| compound | symmetry | system | functional | remark | result |
|---|---|---|---|---|---|
| ordered Ba₀.₅Ca₀.₅F₂ | P4/mmm | +3% biaxial strain in the (001) plane | r²SCAN | doubtful | hole eff. mass (directional harmonic avg.) 2.585 m_e |
| Al₂BaO₆Sn | Imm2 | - | LDA | doubtful: it includes the strain energy of another functional's geometry | formation energy per atom -2.83 eV per atom |